DFT results

At the transition-state theory on rev-vdW-DF2//r²SCAN+rVV10 level, the reaction RuCpEt(CO)2 → Ru(C5H5)Et(CO)* + CO (RuCpEt(CO)2 = dicarbonyl(cyclopentadienyl)(ethyl)ruthenium) at a full inhibitor layer of (dimethylamino)trimethylsilane (bound by SiMe3(NMe2) + H* → SiC3H9* + C2H7N; 0.7 per nm²) on methylated amorphous SiO2 as a model for SiOCH, with 2.8 Si–CH3 nm⁻² and 1.4 OH nm⁻² (supercell area 1.45 nm², p_gas = 10 Pa) (remark: not checked against measurements; an unconfirmed saddle; one patch of a glass that a learned potential made; the separated products may be too high; the slab may have a lower form; with estimated vibrations) shows a log10 of net reaction events per site per second at 150 °C, disregarding competing reactions of -23.7, a log10 of net reaction events per site per second at 250 °C, disregarding competing reactions of -19.5 and a log10 of net reaction events per site per second at 350 °C, disregarding competing reactions of -16.6.